r2SCAN+U gives FeP₂O₆ [C2/c] a ΔE to next VB (same spin) of 0.00 eV.